{"formula": "Y3Zn2Ga", "sg": "P-3m1", "case": "+2.4% biaxial strain in the (0001) plane, other dimensions held", "xc": "HSE06", "mean density of states in a window of roughly ±0.2 eV centred on E_F [states/eV per atom]": 0.613, "strain energy E_s [meV per atom]": 13.28, "average in-plane stress (tensile positive) [GPa]": 3.532}
{"formula": "MgRhNiIn", "sg": "F-43m", "xc": "PBEsol", "C44 [GPa]": 97.35, "Poisson's ratio (Hill)": 0.354}
{"formula": "CrOsCo4Al2", "sg": "R-3m", "xc": "r2SCAN", "magnetization M [μ_B/atom]": 1.00}
{"formula": "MgZnGa2Al2O8", "sg": "Imm2", "case": "-1.5% biaxial strain in the (001) plane", "xc": "r2SCAN+D4", "V/N [Å3/atom]": 9.7}